Compound; Space group; Method; Remark; Total magnetic moment per atom [μB/atom]
rhombohedral Sc3TiO6; R-3, rhombohedral; r²SCAN+rVV10; the magnetic order is undecided; 0.10
Zr3Mo8SiO32; C2; r²SCANh; -; 0.00
Ag3SiSe4; I-42m; r²SCAN+rVV10; -; 0.00
tetragonal CeIn2Bi; P4/mmm, tetragonal; r²SCAN; the magnetic order is undecided; 0.00
orthorhombic Ru2Ge; Pnma, orthorhombic; r²SCAN; -; 0.00
tetragonal Nb8FeRh23; P4/mmm, tetragonal; GGA-PBEsol; -; 0.00
tetragonal CuAlGeSe4; I-4, tetragonal; B3LYP; -; 0.00
rhombohedral Sb4Se2S; R-3m, rhombohedral; r²SCAN+D4; -; 0.00
rhombohedral ZrNBr; R-3m, rhombohedral; optB86b-vdW; -; 0.00
orthorhombic Sc4TaN5; Immm, orthorhombic; r²SCAN+rVV10; -; 0.00
monoclinic AgBO2; Cc, monoclinic; r²SCAN; -; 0.00
triclinic Mg8Zn8Si16SbAs31; P1, triclinic; r²SCANh; -; 0.00
triclinic Ag2CdGeTeSe3; P1, triclinic; r²SCAN+rVV10; -; 0.00
shandite-type Ni3Sn2S2; R-3m; r²SCANh; -; 0.00
cubic Mn5Ni8Sn3; Pm-3m, cubic; r²SCAN; -; 1.44
tetragonal CuHg2GaS4; I-42m, tetragonal; r²SCAN+rVV10; -; 0.00
CsCl-type ScIr; -; r²SCAN+rVV10; -; 0.00
wolframite-type FeVO4; -; r²SCAN+U; -; 0.00
Ir2Si; Pnma; LDA; -; 0.00
Y2CoGa8; P4/mmm; r²SCAN; -; 0.00
tetragonal ScIn23Al8P32; P-42m, tetragonal; r²SCANh; -; 0.00
MgHf3N4; Cmmm; r²SCAN; -; 0.00
cubic Pd3Bi2S2; I213, cubic; r²SCAN+rVV10; -; 0.00
tetragonal Pt5AgSi; P4/mmm, tetragonal; r²SCAN; -; 0.00